Simulation summary

Q: What does r2SCAN, Reuss's bound at 300 K give for MgVO3 (Cmcm)?
A: The Reuss bulk modulus at 300 K by r2SCAN is 116.8 GPa.

Task: estimate the r2SCAN, Reuss's bound at 300 K result for Ca2OsH6 (Fm-3m).
Answer: Reuss bulk modulus at 300 K by r2SCAN 56.6 GPa

Q: What does r2SCAN+rVV10, Reuss's bound at 300 K give for magnesium thioaluminate (I-4)?
A: The Reuss bulk modulus at 300 K by r2SCAN is 44.8 GPa.

Task: estimate the r2SCAN, Reuss's bound at 300 K result for Li4AgF5 (R-3m).
Answer: Reuss bulk modulus at 300 K by r2SCAN 65.9 GPa

Q: What does r2SCAN, Reuss's bound at 300 K give for Ag2Au3 (P4/m)?
A: The Reuss bulk modulus at 300 K by r2SCAN is 120.3 GPa.

Q: What does r2SCAN, Reuss's bound at 300 K give for NdCoSi3 (I4mm)?
A: The Reuss bulk modulus at 300 K by r2SCAN is 120.0 GPa.

Task: estimate the r2SCAN+rVV10, Reuss's bound at 300 K result for Cs2Na2B10O17 (C2/c).
Answer: Reuss bulk modulus at 300 K by r2SCAN 31.9 GPa

Q: What does r2SCAN, Reuss's bound at 300 K give for La6MoO12 (R-3)?
A: The Reuss bulk modulus at 300 K by r2SCAN is 124.9 GPa.